Compound  Symmetry  System  Functional  Remark  d_min(Ca–Ca) [Å]  d_min(Ca–Al) [Å]  d_min(Al–Al) [Å]
tetragonal Al₄Ca intermetallic  I4/mmm  random substitution of calcium by aluminum, Ca-site fraction 30%, overall site fraction 6.0/100  GGA-PBEsol  the lattice partly rebuilt itself on relaxing; a cell changed shape, which a film might not allow  3.78  3.05  2.50